DFT results

Q: What does DFT-r2SCAN give for the (21-3) surface of Zn12HfGe5O24 (space group P1) (remark: may be polar)?
A: The surface energy is 1.13 J/m^2.

Task: estimate the r²SCAN+rVV10 result for the (221) surface plane of Rh3Sc (space group Pm-3m).
Answer: surface energy 2.52 J/m^2

Task: estimate the DFT-r2SCAN result for the (110) surface plane of A15 AuZr3.
Answer: surface energy 1.98 J/m^2

Q: What does DFT-r2SCAN give for the (010) surface of Ba8Sr8PbTi15O48 (space group Imm2) (remark: perhaps lowered by a distortion)?
A: The surface energy is 1.48 J/m^2.

Q: What does DFT-r2SCAN give for the (100) surface plane of Hf3NbO (space group Pm-3m)?
A: The surface energy is 1.87 J/m^2.

Task: estimate the r²SCAN+rVV10 result for the (102) surface plane of Be2CuGaSe4 (space group I-42m).
Answer: surface energy 0.63 J/m^2

Q: What does DFT-r2SCAN give for the (01-12) surface of NdIr3 (space group R-3m)?
A: The surface energy is 2.03 J/m^2.

Q: What does DFT-r2SCAN give for the (010) surface plane of Ba2Lu2O5 (space group Pbam)?
A: The surface energy is 0.65 J/m^2.

Q: What does r²SCAN+rVV10 give for the (001) surface plane of HgS4Zn3 (space group I-42m)?
A: The surface energy is 0.68 J/m^2.

Q: What does DFT-r2SCAN give for the (111) surface plane of double perovskite La2MgO6Sn?
A: The surface energy is 1.28 J/m^2.

Task: estimate the DFT-r2SCAN result for the (110) surface plane of half-Heusler HoPtSb.
Answer: surface energy 1.28 J/m^2

Q: What does r²SCAN+rVV10 give for the (011) surface plane of AlCsF6Mg (space group Imma)?
A: The surface energy is 0.79 J/m^2.

Q: What does r²SCAN+rVV10 give for the (111) surface plane of La3Sn (space group Pm-3m)?
A: The surface energy is 0.95 J/m^2.

Q: What does DFT-r2SCAN give for the (301) surface plane of Co4Fe5 (space group I4/mmm)?
A: The surface energy is 2.64 J/m^2.

Task: estimate the DFT-r2SCAN result for the (211) surface plane of Co4HfMg (space group F-43m).
Answer: surface energy 2.27 J/m^2

Q: What does DFT-r2SCAN give for the (10-1) surface of Ag2CdSnSeS3 (space group Pc)?
A: The surface energy is 0.34 J/m^2.

Q: What does DFT-r2SCAN give for the (113) surface plane of Be3Rh4Ti (space group P4/mmm)?
A: The surface energy is 2.59 J/m^2.

Task: estimate the DFT-r2SCAN result for the (023) surface plane of Pd5Si (space group C2/m).
Answer: surface energy 1.48 J/m^2

Q: What does DFT-r2SCAN give for the (10-11) surface plane of Ga6LiNi6 (space group P6/mmm) (non-spin-polarized)?
A: The surface energy is 1.54 J/m^2.

Q: What does DFT-r2SCAN give for the (10-11) surface plane of Ag5Sr (space group P6/mmm)?
A: The surface energy is 0.87 J/m^2.

Q: What does DFT-r2SCAN give for the (10-2) surface plane of In3Rh7 (space group P21/m)?
A: The surface energy is 1.49 J/m^2.

Q: What does DFT-r2SCAN give for the (010) surface plane of C2NbV3 (space group Imma)?
A: The surface energy is 2.74 J/m^2.

Q: What does DFT-r2SCAN give for the (105) surface plane of Pu2Tl3 (space group I4/mmm)?
A: The surface energy is 0.64 J/m^2.

Task: estimate the DFT-r2SCAN result for the (110) surface plane of FeGa2Mn (space group P4/mmm).
Answer: surface energy 1.55 J/m^2